Simulation summary

compound	space group	case	method	remark	result
amorphous multicomponent oxide with In, Ga and Zn cations in a mole ratio of 1:3:6	-	7 In atoms, no defects, quench #2	DFT-r2SCAN	not checked against measurements; a learned potential made the glass	standard deviation of per-atom In 1s binding-energy shifts in the initial-state approximation 0.19 eV; most negative deviation of the initial-state indium 1s binding energy from its mean -0.34 eV; highest initial-state In 1s core-level shift (CLS) with respect to the atoms' mean binding energy 0.28 eV
CH3C(O)CHCCH2* on Al/Ir-terminated IrAl(110)	-	-	r²SCAN+rVV10//rev-vdW-DF2	the same calculation in rev-vdW-DF2 missed its lab check	ΔE_ads (negative for stable adsorption) -3.01 eV; energy of formation from CH4(g), H2O(g) and H2(g) 5.11 eV
RuSi	Pm-3m	free-standing 1.09 nm thick (111) film, 13 atomic layers, both faces Si-terminated	PBEsol on rescaled r²SCAN geometries	-	DOS at EF 0.184 states/(eV atom)
bare Si(100) with tilted surface dimers in a p(2×2) arrangement	-	etch step (*Si)2(*SiI)SiI → the surface without it + SiI2(g) (SiI2 leaving, with its neighbour's I; once the site has reacted with 1 I2), cell area 1.18 nm²	rev-vdW-DF2//r²SCAN+rVV10	r2SCAN+rVV10 missed its lab check on desorption; for the first to leave a perfect terrace	reaction energy to the separated products 5.03 eV; desorption energy of the gaseous reaction product 2.50 eV
CH3C(CH)CHC(CH2)CH3* + O* → CH3C(CH)CHC(CH)CH3* + OH* on Ru(10-15)	-	-	harmonic transition-state theory on optB88-vdW//rev-vdW-DF2	the same calculation in rev-vdW-DF2 missed its lab check on barriers	log10 of the forward rate constant in s⁻¹ at 200 °C, per site at unit coverages -2.3; log10 of the forward rate constant in s⁻¹ at 300 °C, per site at unit coverages 0.4; log10 of the forward rate constant in s⁻¹ at 400 °C, per site at unit coverages 2.2; log10 of the site-normalized backward rate constant in s⁻¹ at unit coverages, 300 °C 0.5
hexagonal La2O3	P-3m1	Co-for-La substitution, ground-state structure at each charge state q	DFT-HSE06	the supercell may bias an open shell's anisotropy; not checked against measurements	minimum principal component of the elastic dipole tensor, charge state -1, Fermi level at the valence band maximum (positive for expansion) -4.1 eV; second-largest principal value of the elastic dipole tensor Pij at q = -1 with the Fermi level at the valence band edge (positive sign for expansion) -3.9 eV; P_max(q = -1, EF = E_VBM), largest eigenvalue of the elastic dipole tensor (positive = expansion) 1.5 eV
α-cristobalite SiO2(101) with 4.9 single silanols per nm²	-	reaction O-H* + HfCp2Me2 → O-Hf(C5H5)2Me* + CH4 (first ligand exchange), 1.63 nm² cell	r²SCAN+rVV10	-	bond distance of the new Hf-O bond in the product state 1.99 Å
freestanding polar orthorhombic (Pmn2_1) HfO2 (011) slab with 8 cation layers	-	indexed with a = 3.4 Å, b = 5.1 Å, c = 3.8 Å, no adsorbates, positive and negative faces defined by the polarization of the unrelaxed slab	r²SCAN+rVV10	not checked against measurements; the film left that phase as it relaxed, and what it became depends on the search; the phase may yet survive in DFT; a lower form may have been missed	average bond length d_avg of O coordinated to 2 metal atoms at the surface with negative polarization charge 1.98 Å; average Bader charge of 2-fold cation-coordinated oxygen at the negatively polarized surface -1.22 e; average bond length d_avg of O coordinated to 3 metal atoms at the surface with negative polarization charge 2.13 Å; average Bader charge of 3-fold cation-coordinated oxygen at the negatively polarized surface -1.33 e; average bond length d_avg of O coordinated to 4 metal atoms at the surface with negative polarization charge 2.19 Å; average Bader charge of 4-fold cation-coordinated oxygen at the negatively polarized surface -1.35 e
the gas-phase dissociative electron attachment e⁻ + Zn(allyl)Cl → ZnCl⁻ + allyl	-	-	CCSD(T)//ωB97X-D3(BJ)	not checked against measurements	thermodynamic threshold energy at 0 K 0.50 eV
Cl dopant at the O site of amorphous Ga-Zn-O with cation ratio Ga:Zn = 1:2	-	oxygen position formerly bound to one gallium (1.89 Å) and three zinc atoms (1.96, 2.01, 2.02 Å)	DFT-r2SCAN	a learned potential made the glass; not checked against measurements; one site in one model	O-vacancy filling reaction energy vs. ½Cl2 (q_empty = 0, q_filled = +1, EF at CBM, favorable below zero) -2.45 eV; O-vacancy filling reaction energy vs. ½Cl2 (q_empty = +2, q_filled = +1, EF at CBM, favorable below zero) -2.41 eV
reaction of adsorbed H2 with adsorbed F to give adsorbed HF and adsorbed H on Mo(110) pre-covered with 7.1 F atoms per nm²	-	A = 1.12 nm²	harmonic transition-state theory on r²SCAN+rVV10//rev-vdW-DF2	the same calculation in rev-vdW-DF2 missed its lab check on clean surfaces' barriers; the layer rearranges into a higher form than its reference, and a lower one may exist	log10 of the forward rate constant in s⁻¹ at 200 °C, per site at unit coverages 3.9; log10 of the forward rate constant in s⁻¹ at 300 °C, per site at unit coverages 5.4; log10 of the forward rate constant in s⁻¹ at 400 °C, per site at unit coverages 6.4
H-terminated Si0.5Ge0.5(100)-(2×1) (one H per dimer atom)	-	reaction Ge-H* + Ru(tmm)(CO)3 → Ge-Ru(CO)3(tmm·H)* (Ru(tmm)(CO)3 = tricarbonyl(trimethylenemethane)ruthenium), supercell area of 1.22 nm²	ωB97M-V//r²SCAN+rVV10	r2SCAN+rVV10 missed its lab check on barriers; from a constrained structure, not a true saddle; one random arrangement of the alloy	ΔE‡ (from the adsorbed state) 1.63 eV; ΔE‡ relative to the separated reactants 1.11 eV
(100) face of β-ZrF4	-	reaction Zr(HCOO)2* + 2 F* → Zr vacancy + ZrF2(HCOO)2(g) at a top Zr atom (originally bonded to 6 F), cell area 1.54 nm²	HSE06-D3(BJ)//r²SCAN+rVV10	not checked against measurements	etch product desorption energy 4.01 eV
gallium arsenide (GaAs)	-	Ga monovacancy, total spin moment of 1 μB in the -2 charge state and 0 μB in the -3 charge state	DFT-r2SCAN	such values missed their lab check	effective phonon energy at charge -2, -2/-3 configuration coordinate 11 meV; Franck–Condon shift dFC in charge state -3, from the geometry of charge state -2 0.14 eV; Huang–Rhys S of the final charge state -3 after a vertical transition at the geometry of charge state -2 9.7; effective phonon energy at charge -3, -2/-3 configuration coordinate 14 meV; 0 K emission peak width (FWHM) for capture of a CBM electron by the -2 charge state 0.12 eV
substitutional Cl at the Co site 3.0 Å below the Co/Si-terminated CoSi(100) surface	-	chlorine relaxes away from the ideal site	r²SCAN+rVV10 on rescaled rev-vdW-DF2 geometries	the same calculation in rev-vdW-DF2 missed its lab check on pure metals; the slab may have a lower magnetic state; the clean slab may be magnetic	energy to replace cobalt with chlorine, using ferromagnetic solid cobalt and gas-phase HCl minus ½ H2 as reservoirs 5.61 eV
pair of neutral Ge and La atoms in vacuum	-	lowest electronic state found, relative to the separated-atom limit	scalar-relativistic r²SCAN	not checked against measurements	interaction potential at an internuclear distance of 0.7 Å 841.6 eV; interaction potential at an internuclear distance of 0.8 Å 506.0 eV; interaction potential at an internuclear distance of 0.9 Å 311.2 eV
β-Si3N4	-	pair made of a Ge-for-Si substitution and H in an interstitial position, spin-1/2 center with charge 0, near-Cs symmetry	DD-PBE0 on HSE06 geometries	this charge is never the stable one	summed spin population Σρ(Ge) 0.52 electrons; summed spin population Σρ(H) 0.00 electrons; summed spin population Σρ(N) 0.46 electrons; summed spin population Σρ(Si) 0.02 electrons
one Ga atom on free-standing monolayer 1H-NbS2 with one S vacancy in the upper face	-	-	r²SCAN+rVV10 on rev-vdW-DF2 geometries	this method missed its lab check; noisy, as this method makes the sheet falsely magnetic; a site away from the opening is lower	−ΔE_ads at the most stable site, relative to the free atom 3.08 eV; energy change from an adatom on the pristine sheet to the most stable site 0.14 eV
gas-phase reaction HCl + Si(NH2)(OSiH3)3 → NH3 + SiCl(OSiH3)3	-	second reactant: a molecular model of an amino group on oxide; surface modeled: silicon oxynitride	ωB97M-V//ωB97X-D3(BJ)	not checked against measurements	ΔHr(T = 298 K) -28.9 kJ/mol; reaction Gibbs free energy (T = 100 °C, p = 1 bar) -32.1 kJ/mol; reaction Gibbs free energy (T = 200 °C, p = 1 bar) -32.3 kJ/mol; reaction Gibbs free energy (T = 300 °C, p = 1 bar) -32.1 kJ/mol; reaction Gibbs free energy (T = 400 °C, p = 1 bar) -31.7 kJ/mol
amorphous In-Ga-Zn oxide (In:Ga:Zn = 1:3:2)	-	H atom (neighbours Zn at 1.87 Å (which has 3 O), In at 1.95 Å (5 O); nearest O at 2.68 and 2.70 Å) at interstitial H (charge -1; as H on metal; nearest metals Zn at 1.9 Å, In at 1.9 Å, Ga at 2.6 Å, In at 2.8 Å and Zn at 2.8 Å)	HSE06 on r²SCAN geometries	such values missed their lab check, which had only other elements; a learned potential made the glass; usually not the lowest form at this charge; includes a lasting rearrangement of the glass	NQCC C_Q for ²H 0.039 MHz; asymmetry parameter η of the electric field gradient tensor 0.02
4H-SiC	P6_3mc	F-for-C substitution, 4H polytype, charge 0, Cs symmetry, local vibrational mode: the only one, mainly a stretch of Si-F, in a phonon gap	DFT-r2SCAN	its lab check passed, but had no case like this	wave number within the harmonic approximation 678 cm-1; harmonic wavenumber for ²⁸Si → ³⁰Si substitution at a site 1.65 Å from the F atom of the defect 669 cm-1
the gas-phase ligand exchange BCl3 + AlH(CH3)2 → BHCl2 + Al(CH3)2Cl	-	-	ωB97X-D3(BJ)	-	length of the reacting B–Cl bond in the first reactant 1.74 Å; first-reactant Mayer bond order for the B–Cl bond that undergoes reaction 1.33; Hirshfeld atomic charge on boron in reactant 1 0.16 e; length of the aluminum–hydrogen bond that reacts in the second reactant 1.59 Å; MBO of the reacting Al–H bond in reactant 2 0.94; Hirshfeld charge of the aluminum atom in the second reactant 0.55 e
gas-phase DI channel e⁻ + AlF2I → 2e⁻ + AlF2⁺ + I	-	-	CCSD(T)//ωB97X-D3(BJ)	not checked against measurements	thermodynamic threshold energy at 0 K 12.08 eV
Ni_Al at the Σ5(310)[001] STGB in NiAl (CsCl structure)	-	boundary loaded with 3.86 solute atoms per nm²	DFT-r2SCAN	-	closest Ni-Al approach 2.29 Å; nearest-neighbor Ni-Ni distance (shortest) 2.43 Å; QTAIM (Bader) atomic charge of the Ni solute -0.58 e; segregation-induced normal expansion of the grain boundary, relative to the undecorated boundary -0.13 Å